formula & space group & functional & remark & E$_f$ [eV per atom] \\
\hline
rhombohedral Hg1 K1 N3 O6 & #146 & BEEF-vdW & - & -0.51 \\
AlGaHgSe$_3$Te & No. 1 & DFT-PBEsol & - & -0.51 \\
AlHfTi & No. 194 & DFT-r2SCAN & - & -0.28 \\
Fe$_3$Ni & No. 65 & RPA@PBEsol & doubtful: it includes the strain energy of another functional's geometry & 0.01 \\
Pt$_2$SSe$_4$TaTe & No. 8 & DFT-HSE06 & doubtful: it includes the strain energy of another functional's geometry & -0.52 \\
Ba$_4$Br$_2$ClIN$_4$Si$_2$ & No. 1 & MACE-MPA-0 (machine-learned potential) & - & -1.32 \\
Lu5Se4S & I4/mmm & PET-OMAD-S (machine-learned potential) & - & -1.59 \\
Ta2IrO6 & P-3m1 & DFT-HSE06 & - & -1.87 \\
Au$_5$Cu$_3$ & No. 123 & MACE-MPA-0 (machine-learned potential) & - & -0.04 \\
Co$_5$PtTaTi & No. 25 & BLYP & - & -0.34 \\
Au$_4$Mg$_4$Pt & No. 139 & DFT-r2SCAN & - & -0.55 \\
AlCo$_{12}$Mo$_2$W & No. 187 & DFT-r2SCAN & doubtful: it includes the strain energy of another functional's geometry & 0.11 \\
BiKSe$_2$ & No. 127 & SevenNet-0 (machine-learned potential) & - & -0.60 \\
CuFeMg$_2$O$_3$Se & No. 129 & DFT-r2SCAN & doubtful: it includes the strain energy of another functional's geometry & -1.51 \\
Pt2SnSi2 & P63/mmc & MACE-MPA-0 (machine-learned potential) & - & -0.58 \\
CrMo$_2$N & No. 194 & DFT (LDA) & doubtful: it includes the strain energy of another functional's geometry & 0.03 \\